First-principles data

Calculations on F⁺ fragment ion production via e⁻ + PdF4 → PdF3 + F⁺ + 2e⁻ in the gas phase with B2GP-PLYP-D3(BJ)//ωB97X-D3(BJ) (remark: not checked against measurements) yield a thermochemical threshold energy at 0 K of 18.99 eV. Calculations on ion-pair production in the gas phase (e + InHCl2 → InHCl⁺ + Cl⁻ + e) with ωB97M-V//ωB97X-D3(BJ) (remark: not checked against measurements) yield a thermochemical threshold energy at 0 K of 7.72 eV. With DD-PBE0, we obtain for self-trapped holes (a peroxide at charge +2) in amorphous In-Ga-Zn oxide (In:Ga:Zn = 2:1:3) (on atoms within a few Å of an O site at the top of the valence band, originally bonded to Zn at 1.89 Å, Zn at 1.92 Å, Zn at 1.96 Å, In at 2.11 Å) (remark: a learned potential made the glass; not checked against measurements, and a related check on crystals missed; a single hole may be bound too weakly; one site in one model) a transition level below conduction band (+2/+1) of 0.90 eV, a transition level below conduction band (+1/0) of 2.23 eV, a transition level above valence band (+2/+1) of 2.11 eV and a transition level above valence band (+1/0) of 0.79 eV. With LAK on r2SCAN geometries, we obtain for an H atom (of a hydroxyl; nearest O at 0.979 and 2.00 Å; its O has Ga at 1.94 Å (which has 4 O), Zn at 2.08 Å (4 O), In at 2.46 Å (5 O)) at interstitial H (charge -1; as a hydroxyl; nearest metals Ga at 2.4 Å, In at 2.4 Å, Zn at 2.4 Å, In at 2.7 Å and Ga at 3.4 Å) in amorphous InGaZnO4 (cooled at 3 K/ps) (remark: such values missed their lab check, which had only other elements; a learned potential made the glass; metals trap two of the electrons, and in HSE06 such forms are almost never as stable as charge +1; includes a lasting rearrangement of the glass) a quadrupole coupling C_Q of ²H of 0.255 MHz and a field-gradient asymmetry η of 0.01.